| compound | symmetry | case | theory | remark | result |
|---|---|---|---|---|---|
| Sn₄Cu₃PdSr₂ | C222, #21 | Ca atom occupying a Sr lattice site, 1 in every 6 substituted | vdW-DF2 | - | density of electronic states g(E) within roughly 0.4 eV on either side of the Fermi level 0.446 states/eV per atom |
| Ti₅Zr₂HfN₄ | Pmm2, #25 | Nb atom occupying a Ti lattice site (site 4 of 4), 1 in every 15 substituted | DFT (PBEsol) | - | density of electronic states g(E) within roughly 0.4 eV on either side of the Fermi level 0.517 states/eV per atom |
| Rb2Au6SnSi | R3m | - | TM | - | density of electronic states g(E) within roughly 0.4 eV on either side of the Fermi level 0.227 states/eV per atom |
| RhPdCuIn | F-43m | neutral In vacancy, 32-atom cell | HSE06 hybrid DFT | - | density of electronic states g(E) within roughly 0.4 eV on either side of the Fermi level 0.399 states/eV per atom |
| CoRuVMg | F-43m, #216 | neutral vacancy on the Ru sublattice, supercell of 32 atoms | v2-sregTM | doubtful: the average over energy may be far from the value at the Fermi level itself, and can even change the other way | density of electronic states g(E) within roughly 0.4 eV on either side of the Fermi level 0.492 states/eV per atom |
| Ti2W5C3N4 | P3m1 | - | GAM | - | density of electronic states g(E) within roughly 0.4 eV on either side of the Fermi level 0.377 states/eV per atom |
| nickel monosilicide (NiSi) | Pmmn, #59 | Sn atom occupying a Si lattice site, 1 in every 16 substituted | DFT (PBEsol) | doubtful: the cells may differ in a second way, such as a distortion that only some of them made, so their differences needn't come from the stated change | density of electronic states g(E) within roughly 0.4 eV on either side of the Fermi level 0.311 states/eV per atom |
| In₈CuAg₃ | P422, #89 | - | N12 | - | density of electronic states g(E) within roughly 0.4 eV on either side of the Fermi level 0.385 states/eV per atom |
| Ni8N | Fm-3m | - | DFT (PBEsol) | - | density of electronic states g(E) within roughly 0.4 eV on either side of the Fermi level 1.515 states/eV per atom; spin polarisation in the vicinity of the Fermi level -32.86 %; largest on-site spin moment 0.629 Bohr magnetons |
| Sn₈NiCoPd₂ | I4/mmm, #139 | - | mBEEF | - | density of electronic states g(E) within roughly 0.4 eV on either side of the Fermi level 0.401 states/eV per atom |
| Sn5Ge2Si3 | Imm2 | - | r2SCAN+D3(BJ)-ATM | - | density of electronic states g(E) within roughly 0.4 eV on either side of the Fermi level 0.092 states/eV per atom |
| WTaS₄ | R3m, #160 | neutral vacancy on the Ta sublattice, supercell of 24 atoms | HSE06+D3(BJ) | - | density of electronic states g(E) within roughly 0.4 eV on either side of the Fermi level 0.225 states/eV per atom |
| TaZr₃S₈ | R-3m, #166 | - | r2SCAN+D3(BJ) | - | density of electronic states g(E) within roughly 0.4 eV on either side of the Fermi level 0.320 states/eV per atom |
| Pt₄LaSi | Cmmm, #65 | - | PBEsol+SOC | - | density of electronic states g(E) within roughly 0.4 eV on either side of the Fermi level 0.433 states/eV per atom |
| HgAg₂GeS₂Te₂ | Fmm2, #42 | neutral vacancy on the Hg sublattice, supercell of 32 atoms | HSE06 hybrid DFT | - | density of electronic states g(E) within roughly 0.4 eV on either side of the Fermi level 0.230 states/eV per atom |
| AgAu₅ | Amm2, #38 | neutral interstitial O atom, supercell of 36 atoms | r2SCAN meta-GGA | - | density of electronic states g(E) within roughly 0.4 eV on either side of the Fermi level 0.282 states/eV per atom |
| Nb₂HfC₂ | C2/m, #12 | W atom occupying a Nb lattice site, 1 in every 14 substituted | OFR2 | - | density of electronic states g(E) within roughly 0.4 eV on either side of the Fermi level 0.317 states/eV per atom |
| Re3PtFe4 | Fmm2 | - | r2SCAN meta-GGA | - | density of electronic states g(E) within roughly 0.4 eV on either side of the Fermi level 0.921 states/eV per atom |
| Y2AuAg3 | P4mm | Sr substituting for Y (next to 6 Ag and 4 Au), 1 in 8 | HISS | - | density of electronic states g(E) within roughly 0.4 eV on either side of the Fermi level 0.298 states/eV per atom |
| BiIrO₄ | P-1, #2 | neutral Ir-on-Bi antisite, supercell of 36 atoms | DFT (PBEsol) | - | density of electronic states g(E) within roughly 0.4 eV on either side of the Fermi level 0.533 states/eV per atom |
| ZrNi4In | F-43m | Pd substituting for Ni, 1 in 16 | SOGGA | - | density of electronic states g(E) within roughly 0.4 eV on either side of the Fermi level 0.821 states/eV per atom |
| SnNiIn | F-43m, #216 | Co atom occupying a Ni lattice site, 1 in every 8 substituted | r2SCAN+rVV10 | - | density of electronic states g(E) within roughly 0.4 eV on either side of the Fermi level 0.395 states/eV per atom |
| Hf3Zr3CoSb2 | P-62m | Sc substituting for Hf, 16.7% Sc | BLYP | - | density of electronic states g(E) within roughly 0.4 eV on either side of the Fermi level 0.915 states/eV per atom |
| Ni₆PdW | P4/mmm, #123 | Pt atom occupying a Pd lattice site, 1 in every 4 substituted | r2SCAN meta-GGA | - | density of electronic states g(E) within roughly 0.4 eV on either side of the Fermi level 0.968 states/eV per atom |
| Ni4CuAl3 | P4/mmm | neutral Ni-on-Cu antisite, 32-atom cell | HISS | - | density of electronic states g(E) within roughly 0.4 eV on either side of the Fermi level 0.302 states/eV per atom |
| WTaS₃Se | Pm, #6 | - | HISS | - | density of electronic states g(E) within roughly 0.4 eV on either side of the Fermi level 0.278 states/eV per atom |
| Ba4PdSeI2 | P2/m | neutral Pd interstitial, 32-atom cell | DFT (PBEsol) | - | density of electronic states g(E) within roughly 0.4 eV on either side of the Fermi level 0.643 states/eV per atom |
| AsP | R-3m, #166 | Te atom occupying a P lattice site, 1 in every 26 substituted | rVV10 | - | density of electronic states g(E) within roughly 0.4 eV on either side of the Fermi level 0.228 states/eV per atom |
| PtMo₅Nb₆ | C2/m, #12 | neutral Nb-on-Mo antisite (site 3 of 3), supercell of 24 atoms | r2SCAN meta-GGA | - | density of electronic states g(E) within roughly 0.4 eV on either side of the Fermi level 0.582 states/eV per atom |
| Sn₂Pd₉Pt | P4/mmm, #123 | Bi atom occupying a Sn lattice site, 1 in every 4 substituted | OFR2 | - | density of electronic states g(E) within roughly 0.4 eV on either side of the Fermi level 0.944 states/eV per atom |
| MgCo6P4 | P-6m2 | As substituting for P (9-fold site), 1 in 12 | r2SCAN meta-GGA | - | density of electronic states g(E) within roughly 0.4 eV on either side of the Fermi level 0.558 states/eV per atom |
| AlGaSb₂ | C222, #21 | Te atom occupying a Sb lattice site, 10% Te-doped | r2SCAN+SOC | - | density of electronic states g(E) within roughly 0.4 eV on either side of the Fermi level 0.367 states/eV per atom |